We ran DFT (r2SCAN) on LiCu3Re6Te3Se6S2 (R-3c) and found that its average volume per atom is 23.4 Å^3/atom. We ran hybrid DFT (HSE06) on CuMgN (P63/mmc) and found that its formation energy per atom is -0.27 eV/atom. When Zn2Sn2AsP3 (C2) is calculated with strained cells' stresses (r2SCAN), the AMSET input longitudinal modulus is 126 GPa. When barium zinc fluoride (Cmc21) is calculated with DFT (r2SCAN), the bulk modulus B is 62 GPa. When Sr3LaBi3 (Cc) is calculated with r2SCAN+rVV10, the a-axis lattice thermal conductivity at room temperature (r2SCAN, phonon BTE) is 1.19 W/m-K, the lattice thermal conductivity along the b axis at room temperature (BTE, r2SCAN) is 1.20 W/m-K, the c-axis lattice thermal conductivity at room temperature from the Boltzmann transport equation with r2SCAN is 1.25 W/m-K, the mean free path above which phonons carry half of the heat at room temperature (Boltzmann transport, r²SCAN) is 21.6 nm, the isotropic average of the lattice thermal conductivity tensor at room temperature without isotopic disorder (phonon Boltzmann equation, r2SCAN meta-GGA) is 1.21 W/m-K and the Γ_4ph/Γ_total of heat-carrying phonons at room temperature (r2SCAN, BTE) is 6.7 %. When Co2Ti10N5I3 (P-4m2) (wavelength: 555, thickness: 200) is calculated with PBEsol, from the optical spectrum, the ωp,intra is 2.49 eV. When Sc3HfN4 (I4/mmm) is calculated with DFT (r2SCAN), the average volume per atom is 11.4 Å^3/atom. We ran r2SCAN+rVV10 on BaCdGeS4 (Ama2) and found that its net spin moment is 0.00 μB/atom. We ran DFT (r2SCAN) on CaHfGe2S6 (R3) and found that its theoretical density is 3.83 g/cm^3, its energy above the convex hull of competing phases is 77 meV per atom and its E_coh is 4.54 eV/atom. We ran DFT (r2SCAN) on Ag5In2O6 (P-31m) and found that its calculated band gap is 0.00 eV. We ran DFT (r2SCAN) on BeGeN2 (P-4m2) and found that its shear modulus μ is 159 GPa and its elastic modulus (E) is 382 GPa. We ran r2SCAN+rVV10, with independent particles on HfRuIr2Ga2 (P-3m1) and found that its extinction coefficient k of the film at 193 nm is 2.50, its refractive index n of the film at 193 nm is 2.22 and its film thickness required to reach an optical density of 3 at 193 nm is 41 nm. We ran Boltzmann equation in r2SCAN on Tl2LuSc5Te10 (C2/m) (temperature: 300) and found that its mean phonon thermal conductivity at room temperature calculated with the r2SCAN functional is 0.41 W/m-K, its lowest directional κL at room temperature (r2SCAN, phonon BTE) is 0.22 W/m-K, its ratio of maximum to minimum directional lattice thermal conductivity at room temperature from the Boltzmann transport equation with the r2SCAN functional is 2.92, its mean phonon Γ/ω at room temperature (r2SCAN BTE) is 5.89 % and its off-diagonal share of the lattice thermal conductivity at room temperature from r2SCAN Boltzmann transport is 38.17 %. We ran r2SCAN+rVV10 on Si2P2S (Cmc21) and found that its net spin moment is 0.00 μB/atom. When Ca4ZnSi7 (P-6m2) is calculated with anisotropic Eliashberg theory in PBEsol, the superconducting transition temperature from anisotropic Eliashberg theory is 6.5 K. We ran DFT (r2SCAN) on the (10-10) face of cadmium titanate (R3c) and found that its surface energy is 1.23 J/m2.